Simulation summary

Formula & Symmetry & System & Theory & Remark & Result & experiment \\
\hline
hafnium trisulphide & P2$_{1}$/m & Bi-on-S substitution (site 3 of 3), 1 in 24 & TM & doubtful: the moment doesn't fit the electron count, so bands are partly filled on this k-mesh & net spin magnetisation per cell 0.556 Bohr magnetons; maximum site-projected spin moment 0.135 Bohr magnetons & - \\
Hf1 S7 Se1 Zr3 & P3m1 & neutral Zr vacancy (site 1 of 3), 36-atom cell, from the pure elements & SevenNet-0+D3(BJ) (machine-learned potential) & - & ΔE$_{f}$ 6.39 eV & - \\
CaMgCu intermetallic & P$\bar{6}$2m & - & r²SCAN & - & DOS within ~0.2 eV of E$_{F}$ 0.570 states/eV per atom & - \\
silver tetrathioarsenate & Pmn2$_{1}$ & Br-on-S substitution (site 1 of 3), 1 in 16 & r²SCAN & - & energy of substitution -0.08 eV & - \\
Y2ZrSb3 & I4/mmm & (001) surface, 9.0 Å film & LDA & - & DOS within ~0.2 eV of E$_{F}$ 0.384 states/eV per atom & - \\
beryllium monoxide & P4$_{2}$/mnm & P-on-O substitution, 1 in 16 & LC-ωPBE & - & calculated E$_{LUMO}$ − E$_{HOMO}$ 7.687 eV; net spin magnetisation per cell 1 Bohr magnetons; maximum site-projected spin moment 0.369 Bohr magnetons & - \\
pentacopper silicide & Cm & Ge-on-Si substitution, 1 in 6 & GGA-PBEsol & - & DOS within ~0.4 eV of E$_{F}$ 0.298 states/eV per atom & - \\
chalcopyrite magnesium germanium diphosphide & - & Be-on-Ge substitution, 1 in 8 & HSE06 & - & calculated maximum gap around the Fermi energy 2.038 eV; calculated E$_{LUMO}$ − E$_{HOMO}$ 0.000 eV & undoped MgGeP2 (sphalerite, F-43m): band gap 2.0 eV \\